Simulation summary

compound & symmetry & system & theory & elastic constant C44 [GPa] \\
\hline
BaSrMoWO6 & P4/mmm, no. 123 & 2/2 superlattice & PET-OMat-S (machine-learned potential) & 55.35 \\